DFT results

Within r²SCAN, an O atom (bonded to 1 Ga and 3 Zn; 3.03 Å from the defect) at an O vacancy holding two H (charge +2; as one H on metal and a hydroxyl; the missing O was bonded to 1 In, 1 Ga and 2 Zn; nearest metals Ga at 1.8 Å, In at 2.1 Å, Zn at 2.4 Å, Zn at 2.5 Å and In at 3.5 Å) in amorphous phase of InGaZnO₄ (270 K/ps quench) (remark: not checked against measurements; a learned potential made the glass; without the cell's charged background, about 0.2 eV higher per unit of positive charge; with the core hole its sign may differ) is found to have an initial-state O 1s binding-energy shift (relative to its element's mean in the defect-free film) of 0.40 eV and an initial-state O 1s binding-energy shift (relative to the same atom without the defect) of 0.16 eV.
Within r²SCAN, an O atom (bonded to 2 In, 1 Ga and 1 Zn; to 1 In, 1 Ga and 1 Zn without the defect; 2.77 Å from the defect) at an O vacancy (charge +2; the missing O was bonded to 1 In and 2 Ga; nearest metals Ga at 2.3 Å, In at 2.5 Å, Ga at 2.6 Å, In at 3.1 Å and In at 3.6 Å) in amorphous indium gallium zinc oxide with an atomic ratio of In:Ga:Zn = 2:1:1 (remark: not checked against measurements; a learned potential made the glass; without the cell's charged background, about 0.2 eV higher per unit of positive charge; with the core hole its sign may differ) is found to have an initial-state O 1s binding-energy shift (relative to its element's mean in the defect-free film) of -0.13 eV and an initial-state O 1s binding-energy shift (relative to the same atom without the defect) of -0.11 eV.
An O atom (bonded to 3 In and 1 Zn; 3.58 Å from the defect) at an O vacancy holding one H (charge -1; as H on metal; the missing O was bonded to 2 In and 2 Zn; nearest metals Ga at 1.6 Å, In at 1.6 Å, Zn at 2.1 Å, Ga at 3.2 Å and Zn at 3.4 Å) in amorphous In-Ga-Zn oxide (In:Ga:Zn = 3:1:1) was studied in r²SCAN (remark: not checked against measurements; a learned potential made the glass; it may ionize in a larger cell; metals trap two of the electrons, and in HSE06 such forms are almost never as stable as charge +1; without the cell's charged background, about 0.2 eV higher per unit of positive charge; with the core hole its sign may differ), where its initial-state O 1s binding-energy shift (relative to its element's mean in the defect-free film) equals -0.03 eV and its initial-state O 1s binding-energy shift (relative to the same atom without the defect) equals 0.07 eV.
An O atom (of a hydroxyl; neighbours In at 2.17 Å (which has 6 O), In at 2.35 Å (6 O); H at 0.995 Å; 0.99 Å from the defect) at interstitial H (charge +1; as a hydroxyl; nearest metals In at 2.4 Å, In at 2.4 Å, In at 2.8 Å, In at 2.9 Å and In at 3.3 Å) in amorphous In₂O₃ was studied in r²SCAN (remark: not checked against measurements; a learned potential made the glass; without the cell's charged background, about 0.2 eV higher per unit of positive charge; with the core hole its sign may differ), where its initial-state O 1s binding-energy shift (relative to its element's mean in the defect-free film) equals 0.40 eV and its initial-state O 1s binding-energy shift (relative to the same atom without the defect) equals 0.64 eV.
An O atom (bonded to 1 In, 1 Ga and 1 Zn; 2.79 Å from the defect) at interstitial H (charge -1; as a hydroxyl; nearest metals Ga at 2.4 Å, In at 2.6 Å, In at 2.6 Å, In at 2.6 Å and In at 2.9 Å) in amorphous In-Ga-Zn oxide (In:Ga:Zn = 2:2:1) was studied in r²SCAN (remark: not checked against measurements; a learned potential made the glass; it may ionize in a larger cell; metals trap two of the electrons, and in HSE06 such forms are almost never as stable as charge +1; without the cell's charged background, about 0.2 eV higher per unit of positive charge; with the core hole its sign may differ), where its initial-state O 1s binding-energy shift (relative to its element's mean in the defect-free film) equals -0.48 eV and its initial-state O 1s binding-energy shift (relative to the same atom without the defect) equals -0.04 eV.
Within r²SCAN, an O atom (bonded to 1 Ga and 3 Zn; 2.79 Å from the defect) at an O vacancy holding one H (charge -1; as H on metal; the missing O was bonded to 4 Zn; nearest metals Zn at 1.1 Å, Zn at 1.6 Å, Zn at 2.2 Å, Zn at 3.2 Å and Zn at 3.3 Å) in amorphous indium gallium zinc oxide with an atomic ratio of In:Ga:Zn = 1:1:4 (remark: not checked against measurements; a learned potential made the glass; metals trap two of the electrons, and in HSE06 such forms are almost never as stable as charge +1; includes a lasting rearrangement of the glass; without the cell's charged background, about 0.2 eV higher per unit of positive charge; with the core hole its sign may differ) is found to have an initial-state O 1s binding-energy shift (relative to its element's mean in the defect-free film) of 0.31 eV and an initial-state O 1s binding-energy shift (relative to the same atom without the defect) of 0.33 eV.
Within r²SCAN, an O atom (bonded to 2 In and 1 Zn; to 2 In and 2 Zn without the defect; 1.64 Å from the defect) at interstitial H (charge +1; as a hydroxyl; nearest metals Zn at 2.4 Å, In at 2.7 Å, In at 2.9 Å, In at 2.9 Å and In at 2.9 Å) in amorphous indium gallium zinc oxide with an atomic ratio of In:Ga:Zn = 5:1:3 (remark: not checked against measurements; a learned potential made the glass; includes a lasting rearrangement of the glass; without the cell's charged background, about 0.2 eV higher per unit of positive charge; with the core hole its sign may differ) is found to have an initial-state O 1s binding-energy shift (relative to its element's mean in the defect-free film) of -0.52 eV and an initial-state O 1s binding-energy shift (relative to the same atom without the defect) of -0.39 eV.
An O atom (bonded to 1 Ga and 3 Zn; 3.82 Å from the defect) at an O vacancy holding one H (charge -1; as H on metal; the missing O was bonded to 2 Ga and 2 Zn; nearest metals Ga at 1.5 Å, Ga at 1.6 Å, Zn at 1.9 Å, Zn at 2.4 Å and Zn at 2.9 Å) in amorphous Ga-Zn oxide (Ga:Zn = 1:1) was studied in r²SCAN (remark: not checked against measurements; a learned potential made the glass; metals trap two of the electrons, and in HSE06 such forms are almost never as stable as charge +1; without the cell's charged background, about 0.2 eV higher per unit of positive charge; with the core hole its sign may differ), where its initial-state O 1s binding-energy shift (relative to its element's mean in the defect-free film) equals 0.33 eV and its initial-state O 1s binding-energy shift (relative to the same atom without the defect) equals -0.02 eV.
Within r²SCAN, an O atom (bonded to 2 Ga and 2 Zn; 3.05 Å from the defect) at an O vacancy holding one H (charge -1; as H on metal; the missing O was bonded to 2 In and 1 Ga; nearest metals In at 2.0 Å, In at 2.3 Å, Ga at 2.4 Å, Ga at 3.0 Å and Zn at 3.5 Å) in amorphous In-Ga-Zn oxide (In:Ga:Zn = 3:1:2) (remark: not checked against measurements; a learned potential made the glass; metals trap two of the electrons, and in HSE06 such forms are almost never as stable as charge +1; without the cell's charged background, about 0.2 eV higher per unit of positive charge; with the core hole its sign may differ) is found to have an initial-state O 1s binding-energy shift (relative to its element's mean in the defect-free film) of 0.31 eV and an initial-state O 1s binding-energy shift (relative to the same atom without the defect) of -0.10 eV.
An O atom (bonded to 4 In; to 3 In without the defect; 3.85 Å from the defect) at interstitial H (charge +1; as a hydroxyl; nearest metals In at 2.5 Å, In at 2.7 Å, Zn at 2.7 Å, In at 2.9 Å and In at 3.1 Å) in amorphous indium gallium zinc oxide with an atomic ratio of In:Ga:Zn = 10:1:1 was studied in r²SCAN (remark: not checked against measurements; a learned potential made the glass; without the cell's charged background, about 0.2 eV higher per unit of positive charge; with the core hole its sign may differ), where its initial-state O 1s binding-energy shift (relative to its element's mean in the defect-free film) equals 0.11 eV and its initial-state O 1s binding-energy shift (relative to the same atom without the defect) equals 0.34 eV.
Within r²SCAN, an O atom (bonded to 2 In and 2 Zn; 3.76 Å from the defect) at interstitial H (charge +1; as a hydroxyl; nearest metals Zn at 2.3 Å, Zn at 2.4 Å, Zn at 2.4 Å, Zn at 2.5 Å and Zn at 2.9 Å) in amorphous In-Zn-O with In:Zn = 1:5 (remark: not checked against measurements; a learned potential made the glass; includes a lasting rearrangement of the glass; without the cell's charged background, about 0.2 eV higher per unit of positive charge; with the core hole its sign may differ) is found to have an initial-state O 1s binding-energy shift (relative to its element's mean in the defect-free film) of -0.31 eV and an initial-state O 1s binding-energy shift (relative to the same atom without the defect) of -0.28 eV.
An O atom (bonded to 1 In, 1 Ga and 1 Zn; 2.65 Å from the defect) at an O vacancy (charge +2; the missing O was bonded to 1 In, 1 Ga and 2 Zn; nearest metals Zn at 2.1 Å, Zn at 2.2 Å, In at 2.4 Å, Ga at 2.5 Å and In at 3.0 Å) in amorphous indium gallium zinc oxide with an atomic ratio of In:Ga:Zn = 2:1:3 was studied in r²SCAN (remark: not checked against measurements; a learned potential made the glass; without the cell's charged background, about 0.2 eV higher per unit of positive charge; with the core hole its sign may differ), where its initial-state O 1s binding-energy shift (relative to its element's mean in the defect-free film) equals -0.05 eV and its initial-state O 1s binding-energy shift (relative to the same atom without the defect) equals 0.63 eV.
Within r²SCAN, an O atom (bonded to 1 In and 3 Zn; 3.99 Å from the defect) at an O vacancy holding one H (charge -1; as H on metal; the missing O was bonded to 3 In and 1 Zn; nearest metals In at 1.7 Å, Zn at 2.0 Å, Zn at 2.2 Å, Zn at 2.7 Å and Zn at 3.0 Å) in amorphous In-Zn-O with In:Zn = 1:3 (remark: not checked against measurements; a learned potential made the glass; it may ionize in a larger cell; metals trap two of the electrons, and in HSE06 such forms are almost never as stable as charge +1; without the cell's charged background, about 0.2 eV higher per unit of positive charge; with the core hole its sign may differ) is found to have an initial-state O 1s binding-energy shift (relative to its element's mean in the defect-free film) of 0.50 eV and an initial-state O 1s binding-energy shift (relative to the same atom without the defect) of 0.03 eV.
Within r²SCAN, an O atom (bonded to 1 In, 1 Ga and 1 Zn; 1.93 Å from the defect) at interstitial H (charge -1; as a hydroxyl; nearest metals Zn at 2.3 Å, In at 2.5 Å, Ga at 2.6 Å, In at 2.8 Å and In at 3.4 Å) in amorphous indium gallium zinc oxide with an atomic ratio of In:Ga:Zn = 3:2:1 (remark: not checked against measurements; a learned potential made the glass; it may ionize in a larger cell; metals trap two of the electrons, and in HSE06 such forms are almost never as stable as charge +1; without the cell's charged background, about 0.2 eV higher per unit of positive charge; with the core hole its sign may differ) is found to have an initial-state O 1s binding-energy shift (relative to its element's mean in the defect-free film) of -0.46 eV and an initial-state O 1s binding-energy shift (relative to the same atom without the defect) of 0.27 eV.
An O atom (of a hydroxyl; neighbours In at 2.19 Å (which has 6 O), In at 2.20 Å (6 O); H at 0.983 Å; 0.98 Å from the defect) at interstitial H (charge +1; as a hydroxyl; nearest metals In at 2.4 Å, In at 2.8 Å, In at 2.8 Å, In at 2.9 Å and Ga at 3.0 Å) in amorphous indium gallium zinc oxide with an atomic ratio of In:Ga:Zn = 4:1:1 was studied in r²SCAN (remark: not checked against measurements; a learned potential made the glass; without the cell's charged background, about 0.2 eV higher per unit of positive charge; with the core hole its sign may differ), where its initial-state O 1s binding-energy shift (relative to its element's mean in the defect-free film) equals 0.31 eV and its initial-state O 1s binding-energy shift (relative to the same atom without the defect) equals 1.20 eV.
An O atom (neighbours Ga at 1.93 Å (which has 5 O), Ga at 1.93 Å (4 O), Ga at 2.00 Å (5 O); 2.69 Å from the defect) at an O vacancy holding one H (charge +1; as H on metal; the missing O was bonded to 3 Ga; nearest metals Ga at 1.8 Å, Ga at 2.2 Å, Ga at 2.4 Å, Ga at 3.3 Å and Ga at 3.5 Å) in amorphous Ga-Zn oxide (Ga:Zn = 5:1) was studied in r²SCAN (remark: not checked against measurements; a learned potential made the glass; without the cell's charged background, about 0.2 eV higher per unit of positive charge; with the core hole its sign may differ), where its initial-state O 1s binding-energy shift (relative to its element's mean in the defect-free film) equals 0.46 eV and its initial-state O 1s binding-energy shift (relative to the same atom without the defect) equals 0.56 eV.
Within r²SCAN, an O atom (bonded to 3 In and 1 Ga; 2.76 Å from the defect) at interstitial H (charge +1; as a hydroxyl; nearest metals Ga at 2.4 Å, Zn at 2.7 Å, In at 2.7 Å, Ga at 2.8 Å and In at 3.0 Å) in amorphous In-Ga-Zn oxide (In:Ga:Zn = 1:2:1) (remark: not checked against measurements; a learned potential made the glass; without the cell's charged background, about 0.2 eV higher per unit of positive charge; with the core hole its sign may differ) is found to have an initial-state O 1s binding-energy shift (relative to its element's mean in the defect-free film) of 0.49 eV and an initial-state O 1s binding-energy shift (relative to the same atom without the defect) of 0.10 eV.
An O atom (bonded to 1 In, 1 Ga and 1 Zn; 3.35 Å from the defect) at an O vacancy holding two H (charge 0; as two H on metals; the missing O was bonded to 1 In and 2 Ga; nearest metals Ga at 1.8 Å, In at 2.1 Å, Ga at 2.5 Å, Zn at 3.3 Å and Ga at 3.4 Å) in amorphous In-Ga-Zn oxide (In:Ga:Zn = 2:3:1) was studied in r²SCAN (remark: not checked against measurements; a learned potential made the glass; with the core hole its sign may differ), where its initial-state O 1s binding-energy shift (relative to its element's mean in the defect-free film) equals -0.59 eV and its initial-state O 1s binding-energy shift (relative to the same atom without the defect) equals -0.03 eV.
Within r²SCAN, an O atom (bonded to 3 In and 1 Zn; 3.02 Å from the defect) at an O vacancy holding two H (charge +2; as one H on metal and a hydroxyl; the missing O was bonded to 2 In and 1 Ga; nearest metals Ga at 1.7 Å, In at 2.1 Å, Zn at 3.2 Å, In at 3.3 Å and Zn at 3.4 Å) in amorphous indium gallium zinc oxide with an atomic ratio of In:Ga:Zn = 5:1:6 (remark: not checked against measurements; a learned potential made the glass; without the cell's charged background, about 0.2 eV higher per unit of positive charge; with the core hole its sign may differ) is found to have an initial-state O 1s binding-energy shift (relative to its element's mean in the defect-free film) of 0.28 eV and an initial-state O 1s binding-energy shift (relative to the same atom without the defect) of 0.04 eV.
An O atom (bonded to 2 In, 1 Ga and 1 Zn; 3.21 Å from the defect) at interstitial H (charge -1; as H on metal; nearest metals In at 1.9 Å, In at 2.0 Å, Zn at 3.1 Å, Zn at 3.3 Å and Zn at 3.5 Å) in amorphous indium gallium zinc oxide with an atomic ratio of In:Ga:Zn = 2:1:2 was studied in r²SCAN (remark: not checked against measurements; a learned potential made the glass; usually not the lowest form at this charge; includes a lasting rearrangement of the glass; without the cell's charged background, about 0.2 eV higher per unit of positive charge; with the core hole its sign may differ), where its initial-state O 1s binding-energy shift (relative to its element's mean in the defect-free film) equals 0.09 eV and its initial-state O 1s binding-energy shift (relative to the same atom without the defect) equals -0.16 eV.
Within r²SCAN, an O atom (neighbours Ga at 1.88 Å (which has 5 O), Ga at 1.89 Å (5 O), Ga at 1.91 Å (5 O)) in amorphous Ga₂O₃ (defect-free, quenched sample 4) (remark: not checked against measurements; a learned potential made the glass) is found to have an initial-state O 1s binding-energy shift (relative to its element's mean in the defect-free film) of -0.03 eV.
An O atom (bonded to 1 In and 2 Zn; 3.58 Å from the defect) at an O vacancy (charge 0; the missing O was bonded to 3 In and 1 Zn; nearest metals In at 1.9 Å, In at 2.2 Å, Zn at 2.3 Å, In at 2.3 Å and Zn at 3.2 Å) in amorphous indium gallium zinc oxide with an atomic ratio of In:Ga:Zn = 4:2:3 was studied in r²SCAN (remark: not checked against measurements; a learned potential made the glass; it may ionize in a larger cell; with the core hole its sign may differ), where its initial-state O 1s binding-energy shift (relative to its element's mean in the defect-free film) equals -0.50 eV and its initial-state O 1s binding-energy shift (relative to the same atom without the defect) equals 0.09 eV.
An O atom (bonded to 1 In, 1 Ga and 2 Zn; 3.21 Å from the defect) at interstitial H (charge +1; as a hydroxyl; nearest metals Zn at 2.4 Å, Ga at 2.4 Å, Ga at 2.5 Å, Ga at 2.5 Å and Zn at 2.6 Å) in amorphous In-Ga-Zn oxide (In:Ga:Zn = 1:3:6) was studied in r²SCAN (remark: not checked against measurements; a learned potential made the glass; includes a lasting rearrangement of the glass; without the cell's charged background, about 0.2 eV higher per unit of positive charge; with the core hole its sign may differ), where its initial-state O 1s binding-energy shift (relative to its element's mean in the defect-free film) equals 0.22 eV and its initial-state O 1s binding-energy shift (relative to the same atom without the defect) equals 0.01 eV.
Within r²SCAN, an O atom (bonded to 3 In and 1 Ga; 3.00 Å from the defect) at an O vacancy holding one H (charge -1; as H on metal; the missing O was bonded to 3 In and 1 Ga; nearest metals Ga at 1.3 Å, In at 1.7 Å, In at 2.6 Å, In at 2.6 Å and In at 3.7 Å) in amorphous In-Ga-O with In:Ga = 3:1 (remark: not checked against measurements; a learned potential made the glass; metals trap two of the electrons, and in HSE06 such forms are almost never as stable as charge +1; without the cell's charged background, about 0.2 eV higher per unit of positive charge; with the core hole its sign may differ) is found to have an initial-state O 1s binding-energy shift (relative to its element's mean in the defect-free film) of 0.58 eV and an initial-state O 1s binding-energy shift (relative to the same atom without the defect) of 0.06 eV.
An O atom (bonded to 3 Ga; 2.83 Å from the defect) at an O vacancy holding one H (charge -1; as H on metal; the missing O was bonded to 1 In and 2 Ga; nearest metals Ga at 1.7 Å, In at 1.8 Å, Ga at 2.3 Å, Ga at 3.2 Å and Ga at 3.3 Å) in amorphous In-Ga-Zn oxide (In:Ga:Zn = 1:4:1) was studied in r²SCAN (remark: not checked against measurements; a learned potential made the glass; metals trap two of the electrons, and in HSE06 such forms are almost never as stable as charge +1; without the cell's charged background, about 0.2 eV higher per unit of positive charge; with the core hole its sign may differ), where its initial-state O 1s binding-energy shift (relative to its element's mean in the defect-free film) equals -0.30 eV and its initial-state O 1s binding-energy shift (relative to the same atom without the defect) equals 0.04 eV.